hydroxylated α-Al2O3(0001), with 15.3 bridging OH per nm², C atom (in a molecule with no bond to the surface; bonded to 3 H and N; one of 6 alike) of intact adsorbed ZrCp(NMe2)3, coverage 0.73 per nm²
functional: HSE06 ΔSCF on r2SCAN+rVV10 geometries
remark: not checked against measurements
core-level C 1s binding-energy shift (relative to C bonded to 3 H and N in gaseous ZrCp(NMe2)3): -1.23 eV

a-SiO2 with OH coverage of 4.1 nm⁻², C atom (in C4H10OSi; bonded to 3 H and O) of the adsorbed product of the step O-H* + O-Si(nPr)(OMe)2* → (O)2Si(nPr)(OMe)* + MeOH (earlier: Si(nPr)(OMe)3 binds at O-H and loses OMe as MeOH), 0.69 nm⁻² coverage
functional: HSE06 ΔSCF on r2SCAN+rVV10 geometries
remark: not checked against measurements; one small patch, and a learned potential made the glass; the surface is metastable, as it has a lower form; the product may have lower forms
core-level C 1s binding-energy shift (relative to C bonded to 3 H and O in gaseous Si(nPr)(OMe)3, a mean over 3 such atoms): 0.33 eV